Computed values

Within r2SCAN+rVV10, a C atom (in a molecule with no bond to the surface; bonded to 3 H and N) of intact adsorbed MeNH2 on amorphous SiO2 with 4.1 OH per nm² (coverage 0.69 per nm²) (remark: one small patch, and a learned potential made the glass; the surface is metastable, as it has a lower form) is found to have a carbon–hydrogen bond length of 1.09 Å, a carbon–nitrogen bond length of 1.47 Å and a height h above the top non-H atom of the adsorbate-free slab of 0.5 Å.

A C atom (in C7H20NSi, which has no bond to the surface; bonded to 3 H and C; 2.3 Å above the adsorbate-free surface's top heavy atom) of reacted SiMe3(NEt2) (turned into C7H20NSi (with H from the slab, with no bond to the surface)) on hydroxylated anatase TiO₂(001) surface (4.7 terminal OH/nm²) (surface coverage 0.78 nm⁻²) was studied in r2SCAN+rVV10 (remark: the real surface's full reconstruction is left out; other products may be lower), where its carbon–hydrogen bond length equals 1.09 Å and its C–C bond length equals 1.51 Å.

Within r2SCAN+rVV10, a C atom (in C11H25HfN3; bonded to 3 H and N; C-N 1.47 Å) of reacted HfCp(NMe2)3 (turned into C11H25HfN3 (with H2 from the slab, on O)) on OH-terminated β-Ga₂O₃(010) with 5.8 terminal and 5.8 bridging hydroxyls per nm² (surface coverage 0.73 nm⁻²) (remark: other products may be lower) is found to have a carbon–hydrogen bond length of 1.09 Å and a height h above the top non-H atom of the adsorbate-free slab of 3.5 Å.

Within r2SCAN+rVV10, a C atom (bonded to H, 2 C and Co; one of 5 alike) of intact adsorbed CoCp(CO)2 on bare (001) surface of monoclinic HfO₂ (surface coverage 0.95 nm⁻²) (remark: the surface is metastable, as it has a lower form; a bond of the surface opens) is found to have a carbon–hydrogen bond length of 1.08 Å, a smallest bond length d(C–C) of 1.42 Å, a longest C–C bond of 1.43 Å, a carbon–cobalt bond length of 2.10 Å and a height h above the top non-H atom of the adsorbate-free slab of 2.3 Å.

Within r2SCAN+rVV10, a C atom (in a molecule with no bond to the surface; bonded to H and 2 C; one of 3 alike) of intact adsorbed Ir(acac)3 on hydroxylated (0001) surface of α-Al₂O₃ with a bridging OH density of 15.3 nm⁻² (surface coverage 0.73 nm⁻²) is found to have a carbon–hydrogen bond length of 1.08 Å, a C–C bond length of 1.40 Å and a height h above the top non-H atom of the adsorbate-free slab of 4.9 Å.

Within r2SCAN+rVV10, a C atom (in C13H17HfO; bonded to 3 H and C; 3.1 Å above the adsorbate-free surface's top heavy atom) of reacted Hf(MeCp)2Me(OMe) (split into C13H17HfO (on O) and CH3 (on Ru)) on Ru(0001), with a quarter layer of O in hcp hollows (2×2) (coverage 0.57 per nm²) (remark: other products may be lower) is found to have a carbon–hydrogen bond length of 1.09 Å and a C–C bond length of 1.49 Å.

Within r2SCAN+rVV10, a C atom (in C12H31MoN4; bonded to 3 H and C; one of 6 alike) of reacted Mo(NtBu)2(NMe2)2 (turned into C12H31MoN4 (with H from the slab, on O)) on silicon (100) surface (2×1) whose dimers each carry one hydrogen atom and one OH group, with all the groups on the same side of the row (surface coverage 0.42 nm⁻²) (remark: the surface is metastable, as it has a lower form; other products may be lower) is found to have a carbon–hydrogen bond length of 1.09 Å, a C–C bond length of 1.53 Å and a height h above the top non-H atom of the adsorbate-free slab of 5.6 Å.

A C atom (in C12H30N4W; bonded to 3 H and C; one of 6 alike) of reacted W(NtBu)2(NMe2)2 (split into C10H24N3W (on N and Ta) and C2H6N (on Ta)) on bare cubic TaN(100), distorted (coverage 0.65 per nm²) was studied in r2SCAN+rVV10 (remark: the thin slab distorts; the surface is metastable, as it has a lower form; other products may be lower), where its carbon–hydrogen bond length equals 1.09 Å, its C–C bond length equals 1.53 Å and its height h above the top non-H atom of the adsorbate-free slab equals 2.7 Å.

Within r2SCAN+rVV10, a C atom (bonded to 2 H, C and S) of intact adsorbed EtSH on bare Cu(100) (coverage 0.99 per nm²) is found to have a carbon–hydrogen bond length of 1.09 Å, a C–C bond length of 1.51 Å, a carbon–sulfur bond length of 1.83 Å and a height h above the top non-H atom of the adsorbate-free slab of 3.2 Å.

A C atom (bonded to H, 2 C and Co, and to Ru of the surface) of intact adsorbed CoCp2 on bare (110) face of RuAl (surface coverage 1.00 nm⁻²) was studied in r2SCAN+rVV10 (remark: partly dissociated, with a bond stretched by over 18%; may be in another magnetic state; at best metastable, as a reacted form is lower), where its carbon–hydrogen bond length equals 1.08 Å, its smallest bond length d(C–C) equals 1.45 Å, its longest C–C bond equals 1.48 Å, its carbon–cobalt bond length equals 2.21 Å, its r(C_ads–Ru_surf) equals 2.27 Å and its height h above the top non-H atom of the adsorbate-free slab equals 2.5 Å.

A C atom (bonded to 3 H and C; one of 4 alike) of intact adsorbed Si(OEt)4 on clean NiSi(010) (Pnma setting, b the shortest axis) (surface coverage 0.44 nm⁻²) was studied in r2SCAN+rVV10 (remark: the thin slab distorts; the surface is metastable, as it has a lower form), where its carbon–hydrogen bond length equals 1.09 Å, its C–C bond length equals 1.51 Å and its height h above the top non-H atom of the adsorbate-free slab equals 3.4 Å.

A C atom (in C6H17HfN2O; bonded to 3 H and C; one of 2 alike) of the adsorbed product of the step O-Hf(NEtMe)3* + H2O → O-Hf(NEtMe)2(OH)* + HNEtMe (earlier: Hf(NEtMe)4 binds at O-H and loses NEtMe as HNEtMe) on hydroxylated m-ZrO₂(1̄11) slab with 4.5 bridge-bonded OH per nm² of surface (surface coverage 0.75 nm⁻²) was studied in r2SCAN+rVV10 (remark: the product may have lower forms), where its carbon–hydrogen bond length equals 1.09 Å, its C–C bond length equals 1.51 Å and its height h above the top non-H atom of the adsorbate-free slab equals 2.1 Å.